DFT results

When the Al_i defect in intermetallic Os2Al3 (No. 139) is calculated with PBEsol + transition-state theory with r2SCAN vibrations (remark: the same calculation in r2SCAN missed its lab check on diffusion in compounds; the barrier is too low for transition-state theory; uses lower magnetic states in which it wasn't relaxed), the log₁₀(Dd / cm² s⁻¹) of the defect itself at 300 °C, perpendicular to the c axis is -3.5. When the Ni_i defect in boron carbide (B4C) (No. 8) is calculated with DFT-r2SCAN, the dNN(Ni–C) at q = +2 is 2.01 angstrom and the dNN(Ni–B) at q = -2 is 1.94 angstrom. We ran ωB97M-V//ωB97X-D3(BJ) on the gas-phase EI fragmentation MoH6 + e⁻ → [MoH5]⁺ (rearrangement ion) + H + 2e⁻ (remark: not checked against measurements) and found that its thermochemical threshold at 0 K is 9.91 eV. When Cu on Si's site in Ni2Si (Pnma) is calculated with PBEsol + defect scattering theory (remark: not checked against measurements), the average residual resistivity per at.% over crystal directions, dilute limit is 10.7 μΩ cm per at.%. We ran r2SCAN+rVV10 on a slab model of the tetragonal HfO2 (001) surface (P42/nmc, free-standing, 8 cation layers) (indexed on a 3.6 × 3.6 × 5.2 Å cell, with 2 H2O taken up on each face per 25 Å² cell) (remark: not checked against measurements; it may have no barrier to the lower form; only metastable) and found that its average Bader charge per cation in cation layer 1 from each surface, both sides averaged is 2.69 e, its average Bader charge per cation in cation layer 2 from each surface, both sides averaged is 2.67 e, its average Bader charge per cation in cation layer 3 from each surface, both sides averaged is 2.68 e and its average Bader charge per cation in cation layer 4 from each surface, both sides averaged is 2.68 e. When the reaction Sn (adatom) + Sb (top layer) → Sn (top layer) + Sb (adatom) (an adatom's exchange into the top layer) on clean Si(001)-2×1 terminated by a monolayer of Sb (2.36 nm² cell) is calculated with HSE06-D3(BJ)//r2SCAN+rVV10 (remark: not checked against measurements; the path was followed in a higher electronic state), the reaction energy ΔE is 0.78 eV. When an isolated pair of neutral Mn and Ag atoms (lowest electronic state found, relative to the separate atoms) is calculated with scalar-relativistic CCSD(T) (remark: not checked against measurements), the potential energy of interaction with the atoms 0.3 Å apart is 7626.9 eV, the potential energy of interaction with the atoms 0.35 Å apart is 5127.8 eV, the potential energy of interaction with the atoms 0.4 Å apart is 3572.5 eV, the potential energy of interaction with the atoms 0.45 Å apart is 2566.3 eV, the potential energy of interaction with the atoms 0.5 Å apart is 1895.4 eV and the potential energy of interaction with the atoms 0.6 Å apart is 1027.7 eV. When the gas-phase reaction ScCl3(NHMe2) → ScCl3 + HNMe2 is calculated with a collision-limit estimate on CCSD(T)//PBE0-D3(BJ) (remark: not checked against measurements), the log10 of an upper bound on the high-pressure rate constant in s⁻¹ at 200 °C is -2.4, the log10 of an upper bound on the high-pressure rate constant in s⁻¹ at 300 °C is 1.2 and the log10 of an upper bound on the high-pressure rate constant in s⁻¹ at 400 °C is 3.7. We ran HSE06-D3(BJ)//r2SCAN+rVV10 on the reaction Sc (adatom) + Ga (top layer) → Sc (top layer) + Ga (adatom) (an adatom's exchange into the top layer) on clean GaN(10-10) (1.32 nm² cell) (remark: not checked against measurements) and found that its reaction energy ΔE is -1.71 eV and its reaction energy to the product, at the best site found is -1.75 eV. When the aqueous cleavage of the Si-Si bond of SiH2(OH)-SiH2CH3 (a cluster model of carbon-doped silicon) by HF (3 further explicit waters, etchant at 1 mol/L, associative path) is calculated with DLPNO-CCSD(T)/CBS//B3LYP-D4 plus ωB97M-V/SMD solvation (remark: this method missed its lab check; in ωB97M-V/SMD it lies below a neighboring minimum, so is no barrier from that side), the Gibbs free energy of the first transition state (Si-F bond formation and 2 H transfers) relative to the separated reactants at 25 °C is 74.2 kJ mol⁻¹. We ran HISS on hydrogen interstitial close to the amorphous ZrO2/amorphous Al2O3 interface (0.6 Å into the amorphous Al2O3 from interface 1, bonded to 1 O at charge +1, bonded to 2 Zr at charge -1, Fermi level at the VBM of amorphous ZrO2, against H2 molecules) (remark: one site in one model; not checked against measurements) and found that its ΔEf, charge state +1 is -3.51 eV, its ΔEf, charge state 0 is 2.55 eV and its ΔEf, charge state -1 is 5.20 eV. When an In atom (with a share of the trapped electrons; neighbours O at 2.09, 2.12, 2.15 and 2.50 Å; nearest metal In at 2.92 Å; 3.59 Å from the defect) at interstitial H (charge -1; as a hydroxyl; nearest metals Ga at 2.4 Å, In at 2.8 Å, In at 2.9 Å, In at 3.1 Å and Ga at 3.1 Å) in amorphous In-Ga-Zn oxide (In:Ga:Zn = 3:2:1) is calculated with DFT-r2SCAN (remark: a learned potential made the glass; metals trap two of the electrons, and in HSE06 such forms are almost never as stable as charge +1; includes a lasting rearrangement of the glass), the defect-induced increase in the s-electron population of the atom's sphere is 0.09.